Calculated properties

At the HSE06 level, LuVPO [Pmma] (+2% biaxial strain in the (100) plane, other dimensions held) shows a highest spin magnetic moment among all atomic sites of 2.188 μ_B, a strain energy per atom of 11.34 meV per atom and an average in-plane normal stress (+ tensile, − compressive) of 5.014 GPa.

According to SCAN+rVV10, PdMnSeS₃ [Cm] has a highest spin magnetic moment among all atomic sites of 3.108 μ_B.